Computed values

| crystal | space group | case | functional | result |
|---|---|---|---|---|
| SnSe2O6 | #14 | -2.4% (100) biaxial strain | SevenNet-l3i5 (machine-learned potential) | cell volume per atom 15.5 Å3/atom |
| Mg-Zn-Ga compound Mg4ZnGa | #97 | - | vdW-DF3-opt1 | DOS near E_F (about ±0.2 eV) 0.391 states/eV per atom |